HSE06 predicts that a Si interstitial paired with a substitutional Sb dopant in diamond cubic Si (charge 0, spin 1/2, about Cs symmetry, nucleus: Si with 4 Si at 2.35 to 2.41 Å, 3.21 Å from the atom with the most spin, mean of 2 alike) (remark: the isotropic part lacks core polarization) has a smallest-magnitude principal value of the ²⁹Si hyperfine tensor of -71.1 MHz, a ²⁹Si principal hyperfine coupling constant (intermediate in magnitude) of -71.8 MHz and a largest-magnitude principal value of the ²⁹Si hyperfine tensor of -76.9 MHz.
HSE06 gives a C interstitial defect in beta-Si3N4 (P63/m, No. 176) (charge 0, spin 1, about Cs symmetry, nucleus: Si with 3 N at 1.71 to 1.74 Å and 1 C at 1.86 Å, 2.35 Å from the atom with the most spin) (remark: the isotropic part lacks core polarization) a smallest-magnitude principal value of the ²⁹Si hyperfine tensor of -37.8 MHz, a ²⁹Si principal hyperfine coupling constant (intermediate in magnitude) of -38.5 MHz and a largest-magnitude principal value of the ²⁹Si hyperfine tensor of -49.2 MHz.
HSE06 predicts that an O vacancy defect paired with Ge at the Si position in α-quartz SiO2 (P3221, No. 154) (charge +1, spin 1/2, about C1 symmetry, nucleus: Si with 4 O at 1.58 to 1.81 Å, part of the defect, 4.37 Å from the atom with the most spin) (remark: this charge is never the stable one; the isotropic part lacks core polarization) has a smallest-magnitude principal value of the ²⁹Si hyperfine tensor of -0.36 MHz, a ²⁹Si principal hyperfine coupling constant (intermediate in magnitude) of 0.41 MHz and a largest-magnitude principal value of the ²⁹Si hyperfine tensor of 0.41 MHz.
HSE06 predicts that an O interstitial defect in 4H-SiC (P63mc, No. 186) (4H polytype, charge +1, spin 1/2, about Cs symmetry, nucleus: Si with 4 C at 1.81 to 1.87 Å, 1.81 Å from the atom with the most spin, mean of 2 alike) (remark: the isotropic part lacks core polarization) has a smallest-magnitude principal value of the ²⁹Si hyperfine tensor of 32.3 MHz, a ²⁹Si principal hyperfine coupling constant (intermediate in magnitude) of 33.2 MHz and a largest-magnitude principal value of the ²⁹Si hyperfine tensor of 36.6 MHz.